Calculated properties

According to transition-state theory on HSE06-D3(BJ)//r²SCAN+rVV10, the ligand transfer O* + SO2Cl2 → O-SO2Cl* + Cl*, which hands Cl to a top Zr atom (originally bonded to 6 O) on bare monoclinic ZrO2(-111) (1.33 nm² cell) (remark: not checked against measurements) has a log10 of the rate per empty site in s⁻¹ for gas-phase reactant at 1 Torr crossing the barrier at 150 °C of 4.5, a log10 of the rate per empty site in s⁻¹ for gas-phase reactant at 1 Torr crossing the barrier at 250 °C of 3.8, a log10 of the rate per empty site in s⁻¹ for gas-phase reactant at 1 Torr crossing the barrier at 350 °C of 3.3, a log10 of the rate constant (s⁻¹) from the adsorbed state at 150 °C of 5.5, a log10 of the rate constant (s⁻¹) from the adsorbed state at 250 °C of 6.8 and a log10 of the rate constant (s⁻¹) from the adsorbed state at 350 °C of 7.7.